DFT-HSE06 gives Sc3PtGaAl2SnGe (space group Ima2, orthorhombic) a density of states within about 0.4 eV of the Fermi level of 0.342 states/eV per atom. SG4 predicts that Sr2Ni2SnSi3 (space group Cm, monoclinic) has a density of states within about 0.4 eV of the Fermi level of 0.458 states/eV per atom. DFT-r2SCAN gives RhIn3 (space group P42/mnm, tetragonal) (at 4 GPa) a density of states within about 0.4 eV of the Fermi level of 0.268 states/eV per atom. BEEF-vdW gives Ir4Pt6Ni2CuAu3 (space group P1, triclinic) (at 3 GPa) a density of states within about 0.4 eV of the Fermi level of 1.224 states/eV per atom. DFT-r2SCAN gives Ti2MoWPt2Al10 (space group Fmm2, orthorhombic) (at 5 GPa) a density of states within about 0.4 eV of the Fermi level of 0.466 states/eV per atom. DFT-PBEsol gives Sc3Zn4Si4 (space group Immm) (-2.4% uniaxial strain along [010]) a density of states within about 0.4 eV of the Fermi level of 0.434 states/eV per atom, an energy relative to the unstrained cell of 4.199 meV/atom and a uniaxial stress, positive in tension of -3.295 GPa. AM05 predicts that TaMnNiRh (space group I-4m2, tetragonal) has a density of states within about 0.4 eV of the Fermi level of 0.851 states/eV per atom and a largest spin moment on one atom of 2.348 μB. DFT-PBEsol predicts that WAs (space group Cmcm, orthorhombic) has a density of states within about 0.4 eV of the Fermi level of 0.565 states/eV per atom, a shear modulus (Hill average) of 85.12 GPa, a Young's modulus (Hill average) of 225.9 GPa, a Poisson's ratio (Hill average) of 0.327, a longitudinal speed of sound in a polycrystal of 4.902 km/s and a transverse speed of sound in a polycrystal of 2.486 km/s. rVV10 gives TaS2 (space group Fmm2, orthorhombic) (started as Cmm2) a density of states within about 0.4 eV of the Fermi level of 0.655 states/eV per atom and an energy relative to the Fmm2 structure of 0.52 meV/atom. DFT-PBEsol gives La8Pd2Se2S3O (space group C2/m, monoclinic) (at 3 GPa) a density of states within about 0.4 eV of the Fermi level of 0.566 states/eV per atom. rev-vdW-DF2 predicts that Hf3VS8 (space group R-3m, rhombohedral) has a density of states within about 0.4 eV of the Fermi level of 0.333 states/eV per atom, a spin polarisation near the Fermi level of 76.29 % and a largest spin moment on one atom of 1.011 μB. r2SCAN+rVV10 predicts that Mo3VS2Se6 (space group P3m1, trigonal) (on the lattice of Hf3VS2Se6) has a density of states within about 0.4 eV of the Fermi level of 0.746 states/eV per atom, a spin polarisation near the Fermi level of 19.13 % and a largest spin moment on one atom of 1.523 μB. BEEF-vdW gives TaV3Ir2Co4 (space group Cmmm, orthorhombic) a density of states within about 0.4 eV of the Fermi level of 0.991 states/eV per atom. vdW-DF3-opt2 gives TaTi3SiC2 (space group Cmcm, orthorhombic) a density of states within about 0.4 eV of the Fermi level of 0.417 states/eV per atom. DFT-PBEsol gives Ca3Ta2O3Se4 (space group P63, hexagonal) (on the lattice of Ca3Ta2O3S4) (remark: doubtful: the average over energy may be far from the value at the Fermi level itself, and can even change the other way) a density of states within about 0.4 eV of the Fermi level of 0.265 states/eV per atom. WC gives La5Cd2Sn (space group I4/mcm, tetragonal) (-3.6% biaxial strain in the (001) plane) a density of states within about 0.4 eV of the Fermi level of 1.494 states/eV per atom. DFT-PBEsol predicts that Ti2MoCo6Al3 (space group P4/mmm) has a density of states within about 0.4 eV of the Fermi level of 0.767 states/eV per atom, a spin polarisation near the Fermi level of 7.99 % and a largest spin moment on one atom of 0.465 μB. DFT-r2SCAN gives Ti8CdCu3 (space group C2/m, monoclinic) (+2.4% uniaxial strain along [001]) a density of states within about 0.4 eV of the Fermi level of 0.821 states/eV per atom, an energy relative to the unstrained cell of 2.262 meV/atom and a uniaxial stress, positive in tension of 1.819 GPa. v2-sregTM gives Zr2SnTiTe8 (space group C2/m, monoclinic) a density of states within about 0.4 eV of the Fermi level of 0.412 states/eV per atom. r2SCAN+rVV10 predicts that Pb2NiO3F (space group P4/nmm, tetragonal) has a density of states within about 0.4 eV of the Fermi level of 0.234 states/eV per atom, a spin polarisation near the Fermi level of 51.78 % and a largest spin moment on one atom of 1.063 μB. AM05 predicts that PdSe2 (space group C2/m, monoclinic) has a density of states within about 0.4 eV of the Fermi level of 0.402 states/eV per atom. DFT-r2SCAN gives LaFeNb2O7Cl (space group P4/mmm, tetragonal) a density of states within about 0.4 eV of the Fermi level of 0.126 states/eV per atom, a spin polarisation near the Fermi level of -71.14 % and a largest spin moment on one atom of 3.660 μB. DFT-HSE06 gives Nb10Pb7 (space group P-31m) (-1.6% biaxial strain in the (0001) plane) a density of states within about 0.4 eV of the Fermi level of 0.484 states/eV per atom, an energy relative to the unstrained cell of 7.402 meV/atom and a mean in-plane stress, positive in tension of -3.479 GPa. DFT-r2SCAN predicts that Co6Zn3Al2Ga (space group Cmmm, orthorhombic) (on the lattice of Ir6Zn3Al2Ga) has a density of states within about 0.4 eV of the Fermi level of 0.871 states/eV per atom.